Simulation summary

rev-vdW-DF2 predicts that an Au cluster of 6 atoms on the Si(111) surface, each top Si site bearing a single CH3 (best structure from the search, no reaction with the substrate) (remark: the same calculation in r2SCAN+rVV10 missed its lab check; may include a change of the surface itself; a larger cell may hold a lower, longer shape) has a detachment energy of one atom to an isolated adatom of 2.64 eV.

DFT (PBEsol) gives a supported Ru_4 cluster on bare RuO2(110) (best structure from the search, no reaction with the substrate) (remark: the same calculation in r2SCAN+rVV10 missed its lab check; rests on an intact structure that is metastable against reacting with the surface; the slab's magnetism may be an artefact) a detachment energy of one atom to an isolated adatom of 1.88 eV and an E_2 + E_2 − E_N (adsorbed clusters, N the total number of atoms) of 2.02 eV.

rev-vdW-DF2 predicts that Pt_4 cluster on hydroxylated α-Al2O3(0001) with 15.3 bridging OH groups per nm² (best structure from the search, no reaction with the substrate) (remark: the same calculation in r2SCAN+rVV10 missed its lab check; the program warned about an electronic state) has a detachment energy of one atom to an isolated adatom of 2.06 eV and a cohesive energy per atom of the adsorbed cluster, including its bonding to the surface, vs. free atoms (positive = bound) of 3.48 eV.

r²SCAN+rVV10 predicts that a 6-atom Al cluster on Co(0001) (lowest form found, unreacted with the surface) (remark: this method missed its lab check; a larger cell may hold a lower, longer shape; the program warned about an electronic state) has a detachment energy of one atom to an isolated adatom of 0.49 eV.

DFT (PBEsol) predicts that Al_3 cluster on the clean Ti-terminated TiN(111) surface (best structure from the search, no reaction with the substrate) (remark: the same calculation in r2SCAN+rVV10 missed its lab check; the program warned about an electronic state; the slab's magnetism may be an artefact) has a detachment energy of one atom to an isolated adatom of 0.94 eV.

r²SCAN+rVV10 predicts that a supported Cu_3 cluster on bare GaAs(110) (best structure from the search, no reaction with the substrate) (remark: this method missed its lab check; an atom lies within the surface) has a detachment energy of one atom to an isolated adatom of 0.36 eV.

rev-vdW-DF2 predicts that Ta3 cluster on freestanding monolayer MoS2 with one in 16 top S atoms missing (best structure from the search, no reaction with the substrate) (remark: the same calculation in r2SCAN+rVV10 missed its lab check; each separated part has a vacancy of its own; rests on an intact structure that is metastable against reacting with the surface; the program warned about an electronic state; the flat form isn't level) has a detachment energy of one atom to an isolated adatom of -0.17 eV.

DFT (PBEsol) gives a 6-atom Ag cluster on α-cristobalite SiO2(101) with 4.9 F per nm² (lowest form found, unreacted with the surface) (remark: the same calculation in r2SCAN+rVV10 missed its lab check; the program warned about an electronic state; a cluster changed between flat and heaped in this method) a detachment energy of one atom to an isolated adatom of 2.52 eV.

rev-vdW-DF2 gives a 5-atom Ru cluster on bare α-MoO3(010) (lowest form found, unreacted with the surface) (remark: the same calculation in r2SCAN+rVV10 missed its lab check; an atom lies within the surface; may include a change of the surface itself) a detachment energy of one atom to an isolated adatom of 0.67 eV.

DFT (PBEsol) predicts that Ti_4 cluster supported on a WSe2 monolayer (best structure from the search, no reaction with the substrate) (remark: the same calculation in r2SCAN+rVV10 missed its lab check; rests on an intact structure that is metastable against reacting with the surface) has a detachment energy of one atom to an isolated adatom of 1.55 eV.

RPBE predicts that Ir6 cluster on Ti(0001) (best structure from the search, no reaction with the substrate) (remark: the same calculation in r2SCAN+rVV10 missed its lab check; a larger cell may hold a lower, longer shape; the slab's magnetism may be an artefact) has a detachment energy of one atom to an isolated adatom of -0.06 eV.

rev-vdW-DF2 predicts that Rh_6 on β-Si3N4(10-10) (4.5 NH2 nm⁻² and 4.5 NH nm⁻²) (best structure from the search, no reaction with the substrate) (remark: the same calculation in r2SCAN+rVV10 missed its lab check; an atom lies within the surface; may include a change of the surface itself) has a detachment energy of one atom to an isolated adatom of 2.31 eV.